Calculated properties

Crystal; System; Method; Remark; Result
near-interfacial V_O defect with one N atom added, a-HfO2 on a-SiO2; 0.3 angstroms inside the HfO2 (amorphous) from interface 1; HSE; "one site in one model; one charge is only metastable; the glass itself may hold the carrier; this method missed its lab check"; Et − Ev (+3/+2), a-HfO2 -0.43 eV
O vacancy near the interface of amorphous Al2O3 on one-layer WSe2; z = 4.3 Å into a-Al2O3 (z = 0 at interface 2), bonding neighbors: 3 Al; r²SCAN+rVV10; "one site in one model; one charge is only metastable; the glass itself may hold the carrier; includes a wider rearrangement of the stack; the defect moves or rebonds away from this site; not converged with the cell's size; a lower structure may be missing; the same calculation in HSE06 missed its lab check"; Et − EV (+2/0, ML WSe2) 1.91 eV
hydroxyl-terminated wurtzite ZnO(0001) with bridging OH at a surface density of 5.6 nm⁻²; F atom (bonded to Cl) of intact adsorbed ClF3, θ = 0.92 nm⁻²; r²SCAN+rVV10; "the slab has an unscreened polarization field; partly dissociated, with a bond stretched by over 18%; at best metastable, as a reacted form is lower; a bond of the surface opens"; "internuclear distance of the fluorine-chlorine bond 1.70 Å; height z (z = 0 at the top heavy atom of the adsorbate-free surface) 2.3 Å"
hydroxylated h-La2O3(0001) slab carrying 10.0 OH groups per nm²; "band of the bend of OH bonded to three La (mixed with the antisymmetric La-O stretch of OH bonded to three La; the 6th highest in wavenumber of 6 such; 6 modes per cell), 1.2 nm² supercell"; GGA-PBEsol; "such values missed their lab check in r2SCAN+rVV10; one of several forms of this termination"; intensity-weighted average harmonic wavenumber 422 cm^-1
the aqueous equilibrium [Pb(C2H7NO)(H2O)4]²⁺ + C2H7NO ⇌ [Pb(C2H7NO)2(H2O)]²⁺ + 3 H2O; ligand, in any protonation state: ethanolamine; ωB97M-V/C-PCM//B3LYP-D4 with no outer waters; the same calculation in ωB97M-V/SMD missed its lab check; log10 K_assoc at T = 25 °C 5.6
dissociation of Si3H8* into SiH3SiHSiH3* and H* on the Si-terminated HfSi(210) surface (lattice parameters b < c < a); -; optB88-vdW//rev-vdW-DF2; "not checked against measurements; an adsorbate has partly split"; ΔE of reaction with adsorbates at infinite separation -0.10 eV
non-crystalline In-Zn oxide of metal composition In:Zn = 1:1; "O atom (neighbours Zn at 2.02 Å (which has 5 O), In at 2.17 Å (5 O), In at 2.18 Å (5 O), Zn at 2.29 Å (4 O); 2.66 Å from the defect) at an O vacancy (charge 0; the missing O was bonded to 2 In and 2 Zn; nearest metals In at 1.7 Å, In at 2.0 Å, Zn at 2.1 Å, Zn at 2.5 Å and In at 3.6 Å)"; r²SCAN ΔSCF; "not checked against measurements; a learned potential made the glass"; ΔBE(O 1s) relative to the O mean in the defect-free film -0.06 eV
the aqueous cleavage of the Ga-P bond of Ga(OH)2(H2O)-PH2 (a cluster model of GaP) by H3PO4; 1 further explicit water, etchant at 1 mol/L, a path on which the metal first binds the new group; LC-ωPBE-D3(BJ)/SMD//B3LYP-D4; "this method missed its lab check; the metal has fewer neighbors than in many solids, so may react far more easily than its film; the metal may hold too few waters; ωB97M-V's barriers on metals are below measured ones"; "maximum Gibbs energy rise from the reactants or any minimum to a later transition state at 25 °C 46.8 kJ/mol; common logarithm of the transition-state theory (TST) rate per bond per second in 1 molar etchant at 25 °C 4.6"